inverse spinel magnesium orthostannate (Imma); HSE06; calculated energy band gap 4.48 eV
YZrCu2 (Fm-3m); HISS (remark: doubtful; without LO-TO splitting); highest-frequency Γ mode without LO–TO splitting 193 cm-1
Ca2CdZnSe2S2 (C2); r2SCAN+D3(BJ)-ATM; CBM effective mass 0.24 m_0
InGa6As4Sb3 (Cm); GGA-PBEsol; lowest zone-centre optic mode frequency (negative when imaginary) 35.87 cm-1
GeTe3 (P4/mmm); MS-PBEl; volume per atom 29.4 Å³/atom
CuAg2Al3O6 (C2/m); r²SCAN; average bond length from Cu to its 2 closest atoms 1.946 Å; average bond length from Ag to its 2 closest atoms 2.069 Å
SnSiSe3 (P21/c); mTASK; hole effective mass (harmonic mean over directions) 0.826 m_0
InGaAl2Sb4 (Amm2); PET-MAD-S 1.6 (machine-learned potential); Debye temperature derived from elastic moduli 234.8 K
LiTlBr2 (Cmcm); r²SCAN; CBM effective mass 0.53 m_0
Cu8Co (I4/mmm), at the lattice parameters of Cu8Al; vdW-DF-cx; DOS within ~0.2 eV of EF 0.736 states/eV per atom; spin polarization ratio near the Fermi energy -59.76 %; maximum atom-resolved spin moment 1.239 μ_B
Lu5ScWO12 (P1); r²SCAN; density 9.022 g cm⁻³; mean NN distance 2.043 Å; a 6.214 Å; unit-cell parameter b 6.301 Å; unit-cell parameter c 6.344 Å; average Sc-site bond length (7 nearest neighbors) 2.275 Å
Ti3S2Se4 (P3m1), +1% equibiaxial strain in (0001); HSE06+D3(BJ); DOS within ~0.2 eV of EF 0.107 states/eV per atom; elastic strain energy 2.085 meV atom⁻¹; mean in-plane normal stress in the tension-positive convention 1.708 GPa